First-principles data

Mo2O9Zn3 (space group P21/m, no. 11), W on the Mo site (site 1 of 2), 1-in-4 replacement by hybrid DFT (HSE06) -> theoretical maximum gap around the Fermi energy 4.511 eV, theoretical electronic gap between occupied and empty levels 4.511 eV
BrClCo2Te2 (space group Pmm2, no. 25), neutral vacant Te site (site 2 of 2), 24-atom simulation cell by DFT (LDA) (remark: doubtful) -> density of states within about 0.4 eV of the Fermi energy 1.048 states/eV per atom
Pt2Ru5 (space group Immm, no. 71), (010) face, slab thickness = 3.8 Å by vdW-DF -> density of states within about 0.2 eV of the Fermi energy 1.686 states/eV per atom
Ru5Sc4W (space group P4/mmm, no. 123), (110) face, slab thickness = 8.9 Å by HISS -> theoretical energy gap 0.00 eV
α-PbO2-type germanium oxide, Be on the Ge site, 1-in-16 replacement by DFT (r2SCAN) -> lattice parameter along the a axis 4.278 Å, lattice constant b 5.353 Å, lattice constant c 4.763 Å, average distance from the impurity site to the 6 nearest atoms 1.909 Å, per-atom volume change ΔV/V_0 -0.405 %
Mo2C (space group Pnnm), (001) surface, 10.5 Å film by DFT (r2SCAN) -> density of states within about 0.2 eV of the Fermi energy 0.710 states/eV per atom
Co2Nb2Rh (space group P4/mbm, no. 127) by DFT (r2SCAN) -> density of states within about 0.2 eV of the Fermi energy 0.756 states/eV per atom
OPRuY (space group P4/nmm, no. 129), neutral vacant O site, 32-atom host supercell, chemical potentials taken from the elemental phases by DFT (r2SCAN) -> ΔE_f 5.80 eV
SrCrO4 (space group I41/a), (001) surface, 9.2 Å film by DFT (r2SCAN) -> theoretical lowest direct bandgap 2.729 eV
Ca3Cu2Sb4Zn2 (space group P-3m1, no. 164), Ga on the Zn site, 1-in-6 replacement by rev-vdW-DF2 (remark: doubtful: it includes the strain energy of another functional's geometry) -> substitution energy E_sub 0.56 eV
As3Ga6P2Sb (space group Pmm2, no. 25) by DFT (r2SCAN) -> lattice parameter along the a axis 4.012 Å, lattice constant b 12.05 Å, lattice constant c 5.652 Å
ordered Hf0.5Ti0.5F3 (space group Fm-3m, no. 225) by DFT (r2SCAN) (remark: doubtful: the run may have ended in a false, metastable or unconverged electronic or spin state) -> density of states within about 0.4 eV of the Fermi energy 0.474 states/eV per atom